Computed values

Task: estimate the r²SCAN result for KYC8O8 (P4/mcc).
Answer: ΔHf -1.2 eV atom⁻¹

Q: What does r²SCAN give for Ta3Mo13 (Amm2)?
A: The ΔHf is -0.1 eV atom⁻¹.

Task: estimate the r²SCAN+rVV10 result for La2MgBi5 (Cmmm).
Answer: ΔHf -0.7 eV atom⁻¹

Task: estimate the r²SCAN result for Na3PaU2N6 (C2/m).
Answer: ΔHf -1.3 eV atom⁻¹

Task: estimate the r²SCAN+U result for CoInF5 (C2/c).
Answer: ΔHf -2.6 eV atom⁻¹

Q: What does r²SCAN+U give for Ag2PbMnF8 (P2/m)?
A: The ΔHf is -2.1 eV atom⁻¹.

Q: What does r²SCAN give for Sc3ZrFe8 (R3m)?
A: The ΔHf is -0.2 eV atom⁻¹.

Q: What does r²SCAN give for HfTi6Sn4 (R-3m)?
A: The ΔHf is -0.4 eV atom⁻¹.

Task: estimate the r²SCAN result for CsCe(SeO4)2 (P-3).
Answer: ΔHf -1.7 eV atom⁻¹

Task: estimate the r²SCAN result for GdSb2O4Cl (P4/mmm).
Answer: ΔHf -2.2 eV atom⁻¹

Q: What does r²SCAN give for LaIrAl (Pnma)?
A: The ΔHf is -0.9 eV atom⁻¹.

Task: estimate the r²SCAN result for Pd5PtAl2 (Pbam).
Answer: ΔHf -0.6 eV atom⁻¹

Task: estimate the r²SCAN+U result for CaVSi2O7 (C2).
Answer: ΔHf -3.0 eV atom⁻¹

Q: What does r²SCAN give for Nb3Mo (Fm-3m)?
A: The ΔHf is -0.1 eV atom⁻¹.

Task: estimate the r²SCAN result for L21 TmCu2In.
Answer: ΔHf -0.4 eV atom⁻¹

Task: estimate the r²SCAN result for La2Rh4AuSb3 (P-4m2).
Answer: ΔHf -0.9 eV atom⁻¹

Q: What does r²SCAN+U give for CaAcPuO6 (P-31c)?
A: The ΔHf is -3.0 eV atom⁻¹.

Task: estimate the r²SCAN+U result for CsSrCrO4 (P21/m).
Answer: ΔHf -2.4 eV atom⁻¹

Task: estimate the r²SCAN result for Mn6Ga5Al (Cmmm).
Answer: ΔHf -0.3 eV atom⁻¹

Task: estimate the r²SCAN result for Hf3Ir6Si5 (Pmmn).
Answer: ΔHf -1.0 eV atom⁻¹

Task: estimate the r²SCAN result for NbIrZn (Cmcm).
Answer: ΔHf -0.5 eV atom⁻¹

Task: estimate the r²SCAN+rVV10 result for Pd2Br6Cl (C2/c).
Answer: ΔHf -0.3 eV atom⁻¹

Task: estimate the r²SCAN+rVV10 result for C28H22N2Nd2O18 (P-1).
Answer: ΔHf -0.7 eV atom⁻¹

Q: What does r²SCAN give for NiIn5 (Pmma)?
A: The ΔHf is -0.1 eV atom⁻¹.

Task: estimate the r²SCAN+rVV10 result for ScZrTe2 (P4mm).
Answer: ΔHf -1.2 eV atom⁻¹

Task: estimate the r²SCAN result for Na2Pt3Ga (R-3m).
Answer: ΔHf -0.6 eV atom⁻¹

Q: What does r²SCAN give for La2Ag2Zn15 (R-3m)?
A: The ΔHf is -0.3 eV atom⁻¹.

Q: What does r²SCAN give for SrCoGa5 (P4/mmm)?
A: The ΔHf is -0.2 eV atom⁻¹.

Q: What does r²SCAN+rVV10 give for Ge2P2Se6 (Pc)?
A: The ΔHf is -0.2 eV atom⁻¹.

Task: estimate the r²SCAN result for MgNi3Ga2 (P6/mmm).
Answer: ΔHf -0.3 eV atom⁻¹

Task: estimate the r²SCAN result for YPd6Ge (P4/mmm).
Answer: ΔHf -0.6 eV atom⁻¹

Task: estimate the r²SCAN+U result for RaCr2(P2O7)2 (P-1).
Answer: ΔHf -2.7 eV atom⁻¹